{"formula": "WMn2Pt", "sg": "P4/mmm", "xc": "PBEsol", "remark": "without LO-TO splitting", "highest zone-center phonon frequency [cm-1]": 267}
{"formula": "MoHfGe4", "sg": "C2/m", "xc": "PBEsol", "remark": "without LO-TO splitting", "highest zone-center phonon frequency [cm-1]": 228}
{"formula": "CsNa2Bi", "sg": "Pmmn", "case": "-1.5% uniaxial strain along [010]", "xc": "MACE-MPA-0 (machine-learned potential)", "remark": "without LO-TO splitting", "highest zone-center phonon frequency [cm-1]": 170}
{"formula": "B5N3Sb2", "sg": "Imm2", "xc": "PET-OMAD-S (machine-learned potential)", "remark": "without LO-TO splitting", "highest zone-center phonon frequency [cm-1]": 1135}
{"formula": "pyrite-type ruthenium(IV) sulfide", "case": "at 3 GPa", "xc": "r2SCAN", "remark": "without LO-TO splitting", "highest zone-center phonon frequency [cm-1]": 440}
{"formula": "InAlMo2O8", "sg": "P-3m1", "xc": "vdW-DF2", "remark": "without LO-TO splitting", "highest zone-center phonon frequency [cm-1]": 941}
{"formula": "Rb2ZnCl2Br2", "sg": "I4/mmm", "xc": "r2SCAN", "remark": "without LO-TO splitting", "highest zone-center phonon frequency [cm-1]": 195}
{"formula": "LaSH", "sg": "P-6m2", "xc": "PBEsol", "remark": "without LO-TO splitting", "highest zone-center phonon frequency [cm-1]": 1131}
{"formula": "CaCdOSe", "sg": "P63mc", "xc": "r2SCAN", "remark": "without LO-TO splitting", "highest zone-center phonon frequency [cm-1]": 540}
{"formula": "Cu2ZrGe", "sg": "Fm-3m", "xc": "PET-OMAD-S (machine-learned potential)", "remark": "without LO-TO splitting", "highest zone-center phonon frequency [cm-1]": 192}
{"formula": "LiAu3Lu4", "sg": "P4/mmm", "xc": "r2SCAN", "remark": "without LO-TO splitting", "highest zone-center phonon frequency [cm-1]": 342}
{"formula": "CuTa2", "sg": "I4/mmm", "case": "on the lattice of Ta2Pt", "xc": "EAM (force field)", "remark": "doubtful: it relaxed to a cell whose proportions differ from the given one's by over 8%; without LO-TO splitting", "highest zone-center phonon frequency [cm-1]": 123}